## LiEu2Si3 (C2/m)
DFT-r2SCAN results
remark: metallic, and in good metals electrons carry most of the heat
bulk over shear modulus: 1.26
longitudinal sound speed: 4.74 km/s
transverse sound speed: 2.94 km/s
mean sound speed: 3.24 km/s
Debye temperature: 346 K
minimum lattice thermal conductivity: 0.76 W/(m K)